Computed values

Within GGA-PBEsol, NaMgPd2 (P4/mmm) is found to have a resistivity ρ at 300 K of 2.9 micro-ohm cm.
Within r²SCAN, orthorhombic Nb1 P3 (Pnma, No. 62) is found to have a density of states at the Fermi level of 0.149 per eV per atom.